Computed values

According to r2SCAN+rVV10, aluminum- and titanium-doped Pca2_1 Hf0.5Zr0.5O2 with the two dopants on 6.25% and 3.12% of the cation sites respectively and 1.56% of the O sites vacant for charge compensation (zero stress, single Zr15Hf14Al2TiO63 SQS, homogeneous polarization switching via the tetragonal phase) (remark: not checked against measurements; the tetragonal structure is distorted) has a polarization reversal barrier of 55.5 meV per formula unit, a ΔE between final and initial polarization states, E_final − E_initial, with dopants kept on their original sites of 44.1 meV per formula unit and a switched charge density along c divided by two (Ps) of 42.6 μC/cm2.

According to r2SCAN+rVV10, the band of the Mo-F stretch of F bonded to Mo (the lower in wavenumber of 2 such; one mode per cell) at the reacting site after the step O-H* + MoF6 → O-MoF5* + HF on hydroxylated α-Al2O3(0001) slab bearing 15.3 bridging OH per square nanometer of surface (slab model with a cell area of 1.4 nm²) (remark: the product may have lower forms; less sure, as it couples to atoms that were held) has a share of the assigned vibration in the band of 71 %.

According to RPBE//rev-vdW-DF2, the reaction Mo(N(CH3)2)4(NH3)* → Mo(N(CH3)2)3(NH3)* + N(CH3)2* on Mo/N-terminated β-Mo2N(001) (remark: this method puts whole depositions too far uphill) has a reaction energy at infinite separation of the adsorbed species of -1.36 eV.

At the r²SCAN level, an O atom (bonded to 4 In at 2.12 to 2.36 Å) in amorphous In-Ga-Zn-O (In:Ga:Zn = 3:1:1) (no defects, quench #5) (remark: such values missed their lab check; a learned potential made the glass) shows a ¹⁷O C_Q of 3.30 MHz and an EFG asymmetry parameter η of 0.58.

According to ωB97M-V/SMD//B3LYP-D4, the second transition state in the aqueous cleavage of the Si-O bond of Si(C(CH3)3)(OH)2-OSiH3 (a cluster model of a low-k film or a silane's monolayer) by HF2⁻ (3 further explicit waters, etchant at 1 mol/L, associative path; at this point: Si-O breaks and H transfer) has a WBI of the Si–O bond to the leaving group of 0.40, an intrinsic atomic orbital (IAO) charge on the Si center of 1.79 e and an IAO charge on the leaving O of -0.92 e.

According to PW6B95-D3(BJ)//ωB97X-D3(BJ), the gas-phase reaction Hf(CH3O)(MeCp)2(CH3) + B(OH)(OSiH3)2 → Hf(OB(OSiH3)2)(CH3O)(MeCp)2 + CH4 (second reactant: a molecular model of boron's hydroxyl; surface modeled: silica) (remark: not checked against measurements) has an enthalpy of reaction at 298 K of -184.1 kJ mol⁻¹.

At the RPBE on r2SCAN geometries level, In substituted at the Ru position in non-crystalline Ru50Zr50 (site average) (remark: not checked against measurements; a learned potential made the glass; some hops differ from the host atom's; sites were chosen for an easy hop of the host's atom) shows an impurity–vacancy binding energy with a neighboring V_Ru (positive values mean attraction) of 0.03 eV.

According to G0W0@ωB97X-D3(BJ)//ωB97X-D3(BJ), gaseous TaF4(SMe) (name: tetrafluoro(methanethiolato)tantalum) (remark: not checked against measurements) has an ionization energy of occupied level 1, counted from the highest, degenerate levels grouped of 10.4 eV, an ionization energy of occupied level 2, counted from the highest, degenerate levels grouped of 11.4 eV, an ionization energy of occupied level 3, counted from the highest, degenerate levels grouped of 13.5 eV, an ionization energy of occupied level 4, counted from the highest, degenerate levels grouped of 14.8 eV, an ionization energy of occupied level 5, counted from the highest, degenerate levels grouped of 14.9 eV and an ionization energy of occupied level 6, counted from the highest, degenerate levels grouped of 15.2 eV.

According to r2SCAN+rVV10//rev-vdW-DF2, breakdown of COH already adsorbed on Si/Ti-terminated Ti5Si3(0001) into OH* and adsorbed C (remark: not checked against measurements; run without spin, with rev-vdW-DF2's change with spin added; the program warned about an electronic state; an adsorbed atom has sunk below the surface) has a reaction energy at infinite separation of the adsorbed species of -4.85 eV.

At the r2SCAN with HSE06 band edges level, Re replacing Zn (Re_Zn) in ordered Mg0.125Zn0.875Se (space group F-43m, no. 216) (ordered alloy, Wyckoff position 4b, coordinated by 4 Se at an average distance of 2.47 Å) (remark: spin-orbit coupling matters here, and is left out; less sure for a partly filled d or f shell; the host's gap may be too narrow) shows an ε(2+/+) − Ev of 0.64 eV, an Ec − ε(2+/+) of 1.86 eV, an ε(+/0) − Ev of 1.68 eV and an Ec − ε(+/0) of 0.82 eV.

At the GGA-PBEsol level, the band of the W-F stretch of F bonded to Mo and W (mixed with the antisymmetric Mo-F stretch of F bonded to Mo and W; 3 modes per cell) at the reacting site after the step MoF6 → MoF5* + F* on clean W(110) surface (slab model with a cell area of 1.1 nm²) (remark: not checked against measurements; the product may have lower forms) shows a per-cell infrared absorption intensity for light polarized normal to the surface of 1.4 km/mol.

At the r2SCAN+rVV10 level, the etch step (*Ge)(*Si)(*SiH)GeF + HF(g) + H2O(g) → (*Ge)(*SiH)GeF2 + *SiH + H2O(g) (HF breaking the Ge-Si back bond, with H2O as the proton's relay) on (2×1) Si0.5Ge0.5(100) with one hydrogen atom chemisorbed on each atom of the surface dimers (at the reacting Ge, whose initial neighbours F, Si, Si and Ge sit at 1.77, 2.40, 2.47 and 2.44 Å, with cleavage of the 2.40 Å bond, lateral cell area 1.22 nm²) (remark: its k-points omit Γ, so the gap may be too wide; one random arrangement of the alloy) shows an energy of the highest occupied state of the initial slab, referenced to vacuum of -5.37 eV, a position of the slab's lowest empty level prior to reaction, with the vacuum level set to zero of -3.73 eV and a highest occupied energy level of the slab relative to vacuum after the reaction step and removal of any gaseous product of -5.64 eV.

According to harmonic transition-state theory on optB88-vdW//rev-vdW-DF2, the reaction CO* → C* + O* on Mo(321) precovered with 9.0 CO per nm² (1.11 nm² cell) (remark: the same calculation in rev-vdW-DF2 missed its lab check on clean surfaces' barriers; the surface itself rearranges; the layer rearranges into a lower form than its reference; the layer has a lower arrangement that the search missed; counts from the reactant's rearranged layer; the search may have missed a lower arrangement of the layer; no saddle was found on the path) has a log10(k1/s⁻¹), forward step, T = 200 °C of 13.0, a log10(k1/s⁻¹), forward step, T = 300 °C of 13.1 and a log10(k1/s⁻¹), forward step, T = 400 °C of 13.1.

At the r2SCAN+rVV10 level, the reaction CH3(g) + H* → CH4(g) (abstraction by a radical) at a surface N adatom on N-adatom 2×2 surface of AlN(0001), covered with H (1.00 nm² simulation cell) (remark: this method missed its lab check on barriers; a higher saddle may lie on the way; an electron probably moves on adsorption; the barrier may be largely the molecule's release from another site; the surface has already gained unpaired spins) shows an Ea from the adsorbed state of 1.16 eV.

According to LAK on r2SCAN geometries, an O atom (bonded to 3 In and 1 Zn; 2.88 Å from the defect) at an O vacancy holding one H (charge -1; as H on metal; the missing O was bonded to 3 In and 1 Ga; nearest metals Ga at 1.8 Å, In at 2.2 Å, In at 2.4 Å, In at 2.5 Å and Ga at 3.4 Å) in amorphous In-Ga-Zn-O (In:Ga:Zn = 2:1:2) (remark: such values missed their lab check; a learned potential made the glass; it may ionize in a larger cell; metals trap two of the electrons, and in HSE06 such forms are almost never as stable as charge +1) has a ¹⁷O C_Q of 3.07 MHz.

At the r²SCAN level, a Ga atom (neighbours O at 1.88, 1.89, 1.93 and 2.16 Å; H at 1.61 Å; nearest metal In at 2.99 Å; 1.61 Å from the defect) at an O vacancy holding two H (charge 0; as two H on metals; the missing O was bonded to 3 Ga; nearest metals Ga at 1.9 Å, Ga at 2.3 Å, Ga at 2.7 Å, Ga at 3.0 Å and Ga at 3.3 Å) in amorphous In-Ga oxide (In:Ga = 1:2) (remark: such values missed their lab check; a learned potential made the glass; includes a lasting rearrangement of the glass) shows a NQCC C_Q for Ga-71 of -18.5 MHz and an EFG asymmetry parameter η of 0.55.